## beta-Si3N4 (P6_3/m, No. 176), Si antisite on the N site, net charge +2, electron spin 1/2, host N site with 3 bonds to Si averaging 1.73 Å, symmetry close to C1
HSE results
summed spin population Σρ(N): 0.42 electrons
summed spin population Σρ(Si): 0.58 electrons